First-principles data

| compound | system | theory | remark | result |
|---|---|---|---|---|
| surface reaction C2H5(ads) → C2H4(ads) + H(ads) on Al/Ni-terminated NiAl(110) initially covered with CN at 4.3 per nm² | 0.94 nm² cell | harmonic transition-state theory on r2SCAN+rVV10//rev-vdW-DF2 | the same calculation in rev-vdW-DF2 missed its lab check on clean surfaces' barriers; the search may have missed a lower arrangement of the layer | log10(k_f/s⁻¹) at 200 °C 5.6; log10(k_f/s⁻¹) at 300 °C 6.8; log10(k_f/s⁻¹) at 400 °C 7.7; log10 of the reverse rate constant in s⁻¹ at 300 °C, per site at unit coverages 6.8 |
| Si3N4(0001) (β phase) covered by NH2 at 6.0 per nm² and NH at 6.0 per nm² | etch step (*N)Si(OH)3 + HF(g) → *NH + SiF(OH)3(g) (HF breaking the last Si-N back bond; once the site has reacted with 2 H2O), 1.50 nm² cell | ωB97M-V//r2SCAN+rVV10 with a CCSD(T) cluster correction | r2SCAN+rVV10 missed its lab check on barriers; a higher saddle may lie on the way; a lower path may exist | ΔE‡ relative to the adsorbed state 1.27 eV; transition-state energy vs. reactants at infinite separation 0.58 eV; reverse barrier from the adsorbed products 2.25 eV |
| Si(111), with one Cl on each top Si atom, after replacing 5.2 Cl per nm² by F | removal of one surface atom as SiF4(g), 1.15 nm² cell | r2SCAN+rVV10 | not checked against measurements; an upper bound | E_removal (easiest site found, any ligands from the surface) 4.87 eV |
| bare W(110) | reaction HfCp2Me2 → Hf(C5H5)2Me* + Me* (HfCp2Me2 = bis(cyclopentadienyl)dimethylhafnium), 1.13 nm² cell | optB88-vdW//r2SCAN+rVV10 | r2SCAN+rVV10 missed its lab check on barriers | E_TS − E(separated reactants) -1.56 eV |
| clean Ru(0001) surface | C atom (in C4H10NSi; bonded to 2 H, N and C; one of 2 alike) of reacted SiH3(NEt2) (split into C4H10NSi (on Ru) and 3 × H (on Ru)), coverage 0.99 per nm² | r2SCAN ΔSCF on r2SCAN+rVV10 geometries | its lab check passed, but had no case like this; other products may be lower | E_B(C 1s) (E_F = 0, calibrated to one experimental line) 285.36 eV |
| gas-phase reaction MoOF4 + Si(NH2)4 → Mo(NHSi(NH2)3)(OH)F4 | second reactant: a molecular model of an amino group; surface modeled: silicon nitride | PW6B95-D3(BJ)//ωB97X-D3(BJ) | not checked against measurements; another of the model's groups binds in the highest saddle, which may lie too low; part of the path wasn't followed, so the barrier may be higher | 298 K activation enthalpy for the singlet channel measured from the separated-reactant asymptote 76.7 kJ mol⁻¹ |
| [Cu(C5H7NO4)(H2O)3](aq) | square pyramidal, doublet, ligand bound by 1 amine N and 1 carboxyl O; ligand, in any protonation state: L-glutamate | B3LYP-D4/C-PCM with no outer waters | - | Cu–O(carboxyl) distance 1.963 Å; d(Cu–N_amine) 2.004 Å; minimum Cu–O(H2O) bond distance 2.041 Å; d_max(Cu–OH2) 2.221 Å |
| SiMe3(NMe2) adsorbed on amorphous Al2O3 with 7.2 F per nm² | coverage 0.90 per nm², intact | r2SCAN+rVV10 | one small patch, and a learned potential made the glass; the surface is metastable, as it has a lower form; a bond of the surface opens | surface deformation energy 1.07 eV; adsorbate distortion energy 0.42 eV; ΔE_int of the deformed adsorbate and slab -3.39 eV; E_ads,nl (nonlocal dispersion part of the adsorption energy) -0.49 eV |
| a shorted capacitor of wurtzite GaN (0001) between Pt(111) electrodes | 8 cation planes thick, fcc Pt strained to fit the film, abrupt single-domain model | r2SCAN+rVV10 | not checked against measurements | ratio of the out-of-plane polarization in the middle of the film to that of the bulk 100 % |
| amorphous HfO2 with 6.7 OH per nm² | reaction O-[C5H13O2Si]* + Hf(OtBu)4 → O-Hf(OtBu)3* + [C5H13O2Si]OtBu* (Hf(OtBu)4 = tetrakis(tert-butoxo)hafnium) at a full inhibitor layer of trimethoxy(propyl)silane (bound by Si(nPr)(OMe)3 + H* → SiC5H13O2* + CH4O; 2.5 per nm²), less one molecule per cell,, 1.19 nm² cell, gas at 10 Pa | transition-state theory on r2SCAN+rVV10 | not checked against measurements; an unconfirmed saddle; crowded by its periodic images; one patch of a glass that a learned potential made; with estimated vibrations | lg(A/s⁻¹) for the forward reaction of the adsorbed reactant, T = 250 °C 8.8; log10 of the forward rate constant from the adsorbed state (s⁻¹) at 250 °C -7.5 |
| second intermediate in the aqueous cleavage of the Si-N bond of Si(OH)3-NHSiH3 (a cluster model of silicon nitride) by acid hydrolysis with H3O⁺ | 3 further explicit waters, etchant at 1 mol/L, associative path; at this point: adduct | ωB97M-V/SMD//B3LYP-D4 | - | Si–N(leaving group) Wiberg bond index 0.40; q_IAO(central Si) 1.86 e; net atomic charge of the leaving N from IAO population analysis -0.94 e |
| gaseous AsFBr2 | name: dibromofluoroarsine | ωB97M-V without VV10//ωB97X-D3(BJ) | - | permanent dipole moment 1.77 D |
| an As dangling bond (backed by one As, one Ga and one In) near the interface of Al2O3 on As-terminated In0.5Ga0.5As(001) | 1.4 Å into the In0.5Ga0.5As from interface 2, the lower As-terminated (001) face of In0.5Ga0.5As against Al2O3, total charge 0, reaction: among the atoms of As• + HCl, a step that breaks As-H and forms As-H | LC-ωPBE | one path at one site in one model; a more direct path may be much lower; the dangling bond's spin starts on another atom; not checked against measurements | forward activation energy 1.75 eV; E_a,rev 1.75 eV |
| P monomer on Cu(100) | - | PBEsol | the same calculation in r2SCAN+rVV10 missed its lab check on barriers | minimum activation energy for surface diffusion by hopping 1.178 eV |
| reaction Al(CH3CH(CH2)CH3)3* + TiCpCl3* → Al(CH3CH(CH2)CH3)3Cl* + TiCpCl2* on Al-terminated γ-TiAl(110) | - | optB88-vdW//rev-vdW-DF2 | this method puts whole depositions too far uphill | energy of reaction with all species adsorbed separately -1.11 eV |
| TiI⁻ + I dissociation channel of isolated TiI2⁻ | - | ωB97M-V//ωB97X-D3(BJ) | not checked against measurements; a ground state's spin is unsure | energy change on dissociation at 0 K 3.88 eV |
| amorphous In-Ga-Zn oxide (In:Ga:Zn = 5:1:6) | O atom (bonded to 2 In and 2 Zn at 2.10 to 2.24 Å), defect-free, quenched sample 2 | r2SCAN with semicore states | such values missed their lab check; a learned potential made the glass | electric quadrupole coupling constant C_Q of the O-17 nucleus 2.03 MHz |
| the gas-phase dissociation Ir(CO)(PF3) → Ir(CO) + PF3 | - | ωB97M-V//ωB97X-D3(BJ) | not checked against measurements | D_0 1.83 eV |
| bare Rh(111) | C atom (bonded to 2 H and 2 C; C-C 1.51 to 1.52 Å) of intact adsorbed BuSH, coverage 1.01 per nm² | r2SCAN ΔSCF on r2SCAN+rVV10 geometries | not checked against measurements; at best metastable, as a reacted form is lower | core-level C 1s binding-energy shift (relative to C bonded to 2 H and 2 C in gaseous BuSH, 1.52 and 1.53 Å from its heavy neighbours, after adding the adsorbate-free surface's work function) -0.75 eV; initial-state part of the C 1s shift (relative to C bonded to 2 H and 2 C in gaseous BuSH, 1.52 and 1.53 Å from its heavy neighbours, after adding the adsorbate-free surface's work function) 1.44 eV; final-state (screening) part of the C 1s shift (relative to C bonded to 2 H and 2 C in gaseous BuSH, 1.52 and 1.53 Å from its heavy neighbours, after adding the adsorbate-free surface's work function) -2.19 eV |
| 180° domain wall on the (31-40) plane in wurtzite BN | an IDB* with a kink every 3½ cells, whose step moves those kinks, at -4% biaxial strain across the polar axis | HSE06 on r2SCAN+rVV10 geometries | not checked against measurements; small changes of the gap are unreliable | computed energy band gap (of a single domain, on the supercell's k-mesh) 6.20 eV; computed energy band gap (with the walls, on the supercell's k-mesh) 6.18 eV; E_VBM − E_VBM(single domain) -0.02 eV; conduction band edge relative to a single domain's -0.04 eV |
| In2O3 (amorphous) | O atom (bonded to 4 In; 3.76 Å from the defect) at interstitial H (charge -1; as a hydroxyl; nearest metals In at 2.2 Å, In at 2.4 Å, In at 2.5 Å, In at 3.0 Å and In at 3.4 Å) | r²SCAN | not checked against measurements; a learned potential made the glass; it may ionize in a larger cell; metals trap two of the electrons, and in HSE06 such forms are almost never as stable as charge +1; without the cell's charged background, about 0.2 eV higher per unit of positive charge; with the core hole its sign may differ | initial-state ΔBE(O 1s) vs. the O mean in the defect-free film 0.24 eV; O 1s binding energy shift in the initial-state approximation, relative to the same atom without the defect 0.19 eV |
| aqueous half-reaction [CuF3(H2O)3]⁻ + e⁻ ⇌ [CuF3]²⁻ + 3 H2O | - | ωB97M-V/SMD//B3LYP-D4 with 12 explicit outer waters | the method's mean absolute error on like measurements is 0.19 V; a species may have a lower form | E° vs SHE -0.15 V |
| hydroxylated (101) face of α-cristobalite (SiO2) bearing 4.9 Q³ silanols per nm² | etch step (*O)2Si(OH)2 + HF(g) → (*O)SiF(OH)2 + *OH (HF breaking the Si-O back bond; once the site has reacted with 1 H2O), 1.63 nm² cell | rev-vdW-DF2//r2SCAN+rVV10 | r2SCAN+rVV10 missed its lab check on barriers | intrinsic activation barrier (referenced to the adsorbed reactants) 1.33 eV; relative TS energy (separated reactants = 0) 0.69 eV; E_a,rev 1.06 eV |
| Pca2₁ Hf0.5Zr0.5O2 with 6.25% La on cation sites, compensated by vacancies on 1.56% of O sites | stress-free, one quasi-random Hf15Zr15La2O63 cell, uniform polarization reversal through the tetragonal structure | HSE06 on r2SCAN+rVV10 geometries | the tetragonal structure is distorted | computed energy band gap (at the transition state) 5.53 eV |